H* on Ru(0001) in the presence of 1.9 adsorbed MeCp per nm², A = 1.59 nm² by rev-vdW-DF2 (remark: this method missed its lab check on clean surfaces; the clean surface's cell may differ in width) => shift in adsorption energy vs. the clean surface (positive if weaker) -0.05 eV
RhCp(CO)2 adsorbed on Rh(211) precovered with 11.2 H per nm², 1.78 nm² cell by RPBE//rev-vdW-DF2 (remark: the same calculation in rev-vdW-DF2 missed its lab check on clean surfaces; an adsorbate's ring lies on the surface, and has nearly left its metal; a bond is so stretched that an adsorbate may be little more than its pieces; it may split as it lands) => shift in adsorption energy vs. the clean surface (positive if weaker) 1.38 eV